{"compound": "Mg6SbAsN2", "space_group": "No. 123", "method": "a calculation of effective masses (r2SCAN on HSE06's structure, without spin-orbit coupling)", "depth of the highest opposite-spin valence state below the valence band maximum [eV]": 0.00, "average effective mass of the heavier carrier (r2SCAN) [m₀]": 0.42}
{"compound": "PaPt4Ge12", "space_group": "Im-3", "method": "r2SCAN", "density ρ [g/cm^3]": 9.84, "energy relative to competing phases [meV/atom]": 21, "crystal binding energy relative to isolated atoms [eV per atom]": 4.78, "density of states at the Fermi level [per eV per atom]": 0.41}